Ca2AsH (P-3m1) | LDA | lowest ω_opt(Γ) (< 0 if imaginary) -456.5 cm^-1
Cs2SnCl2I2 (I4/mmm) | PET-OMAD-S+D3(BJ) (machine-learned potential) | V/N 38.7 Å3/atom